Computed values

Sn<sub>3</sub>Se<sub>4</sub> (C2/m) was studied in rVV10, where its cell length a equals 7.183 angstrom, its cell parameter along the b axis equals 4.164 angstrom, its unit cell dimension c equals 13.37 angstrom, its ρ equals 5.699 g/cm³, its mean nearest-neighbour (NN) spacing equals 2.871 angstrom and its average nearest-neighbor distance around Sn (CN = 6) equals 2.964 angstrom.

SnGe<sub>4</sub>STe<sub>4</sub> (Cm) was studied in DFT (PBEsol), where its cell length a equals 7.213 angstrom, its cell parameter along the b axis equals 4.137 angstrom, its unit cell dimension c equals 17.30 angstrom, its ρ equals 6.170 g/cm³, its mean nearest-neighbour (NN) spacing equals 2.783 angstrom and its average nearest-neighbor distance around Te (CN = 3) equals 2.842 angstrom.